- Ga2AlP3 (space group C222): DFT (PBEsol) calculated band gap Eg 1.47 eV
- YScAu2Ga2 (space group P-3m1), on the lattice of YScCu2Ga2: r2SCAN meta-GGA calculated band gap Eg 0.00 eV
- NaGaSe2S (space group Cm): SG4 cell volume per atom 23.2 A^3/atom
- CdZn3S2Se2 (space group R3m), on the lattice of MgZn3S2Se2: HSE06 hybrid DFT calculated min. direct gap 1.892 eV
- Sc2InAl2N5 (space group I4mm): r2SCAN meta-GGA cell volume per atom 10.6 A^3/atom
- ordered Hf0.5Ti1.5Ge (space group Fmm2): r2SCAN meta-GGA density ρ 7.628 g/cc, average nearest-neighbour interatomic distance 2.655 Å, a 5.127 Å, unit-cell edge length b 9.001 Å, lattice parameter c 8.818 Å, mean Hf–neighbor distance (15 nearest neighbors) 3.077 Å
- HgBiSb (space group P3m1): AM05 cell volume per atom 29.1 A^3/atom
- PbHgSTe (space group Pmm2): Hartree-Fock+SOC cell volume per atom 38.3 A^3/atom
- AgHg2GaO4 (space group I-42m): PBEsol+U average DOS within approximately ±0.2 eV of the Fermi level 0.303 states/eV per atom
- ordered CoSn0.25Ge1.75 (space group P-43m): DFT-LDA average DOS within approximately ±0.4 eV of the Fermi level 0.518 states/eV per atom, excess enthalpy over a mechanical mixture of Fm-3m CoSn2 and Fm-3m CoGe2 23.56 meV/atom
- MoSi3C4 (space group P3m1): r2SCAN meta-GGA average DOS within approximately ±0.2 eV of the Fermi level 0.160 states/eV per atom
- ZnHfN2 (space group P3m1), +4.5% uniaxial strain along [0001]: rev-vdW-DF2 energy difference ΔE with respect to the unstrained lattice 24.00 meV/atom, uniaxial stress (tension positive) 14.16 GPa
- Zn4SnSSe4 (space group R3m): DFT (PBEsol) enthalpy of formation -0.44 eV/atom
- LaTeO3F (space group P-1), +0.5% uniaxial strain along [100]: TM calculated min. direct gap 3.890 eV
- MnInSn (space group I4mm): HSE06 hybrid DFT calculated band gap Eg 0.00 eV
- Sr3Ga2O6 (space group I4/mmm): HSE06 hybrid DFT calculated band gap Eg 2.83 eV